formula	space group	theory	result
AgCrTi$_2$	P4/mmm, #123	DFT-r2SCAN	average Bader volume of Ti 12.3 Å³; average Bader volume of Cr 18.0 Å³; average Bader volume of Ag 21.8 Å³
C$_{26}$H$_{32}$N$_8$O$_6$S$_2$	P$\bar{1}$, #2	r2SCAN+rVV10	average Bader volume of C 9.6 Å³; average Bader volume of H 5.9 Å³; average Bader volume of O 16.2 Å³; average Bader volume of N 15.7 Å³; average Bader volume of S 5.8 Å³
Mg$_4$Sn	Imma, #74	DFT-r2SCAN	average Bader volume of Mg 14.7 Å³; average Bader volume of Sn 53.8 Å³
orthorhombic perovskite silver metaniobate	Pbcm, #57	DFT-r2SCAN	average Bader volume of Ag 16.5 Å³; average Bader volume of Nb 9.0 Å³; average Bader volume of O 11.9 Å³
Y2Au3Al5	Ibam	DFT-r2SCAN	average Bader volume of Y 16.6 Å³; average Bader volume of Au 34.1 Å³; average Bader volume of Al 11.7 Å³
Ca$_3$Pd$_7$Si$_4$	C2/m, #12	DFT-r2SCAN	average Bader volume of Ca 12.4 Å³; average Bader volume of Pd 20.1 Å³; average Bader volume of Si 15.5 Å³
CrF$_6$Y	C2/m, #12	r2SCAN+U+rVV10	average Bader volume of Y 12.6 Å³; average Bader volume of Cr 7.5 Å³; average Bader volume of F 13.6 Å³
CoGaSc$_2$Se	P4/nmm, #129	DFT-r2SCAN	average Bader volume of Sc 11.8 Å³; average Bader volume of Co 14.3 Å³; average Bader volume of Ga 21.9 Å³; average Bader volume of Se 30.5 Å³
Na2Pb3ThSe6	C2/m	r2SCAN+rVV10	average Bader volume of Na 9.7 Å³; average Bader volume of Pb 25.6 Å³; average Bader volume of Th 22.3 Å³; average Bader volume of Se 36.1 Å³
BaCa$_3$N$_{12}$O$_6$Si$_{10}$	P1, #1	DFT-r2SCAN	average Bader volume of Ba 25.2 Å³; average Bader volume of Ca 12.3 Å³; average Bader volume of Si 3.1 Å³; average Bader volume of O 16.0 Å³; average Bader volume of N 16.4 Å³
C$_{12}$H$_{12}$N$_4$	C2/c, #15	r2SCAN+rVV10	average Bader volume of C 10.4 Å³; average Bader volume of H 5.4 Å³; average Bader volume of N 13.8 Å³
AsNa$_2$S$_4$Tl	Pmn2$_1$, #31	r2SCAN+rVV10	average Bader volume of Na 9.9 Å³; average Bader volume of Tl 31.4 Å³; average Bader volume of As 14.2 Å³; average Bader volume of S 33.2 Å³
CuFeSb$_6$	C2/m, #12	DFT-r2SCAN	average Bader volume of Fe 13.5 Å³; average Bader volume of Cu 14.9 Å³; average Bader volume of Sb 27.8 Å³
CaCl$_3$Cs$_2$F	Immm, #71	r2SCAN+rVV10	average Bader volume of Cs 37.5 Å³; average Bader volume of Ca 12.6 Å³; average Bader volume of Cl 34.8 Å³; average Bader volume of F 18.9 Å³
GaSnZn$_4$	F$\bar{4}$3m, #216	DFT-r2SCAN	average Bader volume of Zn 15.3 Å³; average Bader volume of Ga 19.5 Å³; average Bader volume of Sn 23.6 Å³
IrZn$_3$	Pmmn, #59	DFT-r2SCAN	average Bader volume of Ir 20.1 Å³; average Bader volume of Zn 11.5 Å³